{"compound": "MgBeSn2As4", "space_group": "I-4", "system": "Li on Mg's site", "method": "r2SCAN+rVV10 with HSE06 band edges", "remark": "further charges may be stable", "unpaired electron number in the q = 0 state": 1, "unpaired electron number in the q = -1 state": 0.00}
{"compound": "orthorhombic Be₂PN₃", "space_group": "Cmc2₁", "system": "Mg substituting for Be", "method": "r2SCAN with HSE06 band edges", "remark": "further charges may be stable", "unpaired electron number in the q = +1 state": 1, "unpaired electron number in the q = 0 state": 0.00}
{"compound": "monoclinic Ga₂O₃", "system": "C substituting for O, Wyckoff position 4i (0.5, 0, 0.76)", "method": "r2SCAN with HSE06 band edges", "remark": "further charges may be stable", "unpaired electron number in the q = +4 state": 0.00, "unpaired electron number in the q = +3 state": 1, "unpaired electron number in the q = +2 state": 0.00, "unpaired electron number in the q = +1 state": 1, "unpaired electron number in the q = 0 state": 0.00, "unpaired electron number in the q = -1 state": 1}
{"compound": "LiCaTmF6", "space_group": "P42nm", "system": "F vacancy, site 4c at 0.2 0.2 0.51", "method": "r2SCAN with HSE06 band edges", "remark": "further charges may be stable", "unpaired electron number in the q = +1 state": 0.00, "unpaired electron number in the q = 0 state": 1, "unpaired electron number in the q = -1 state": 0.00}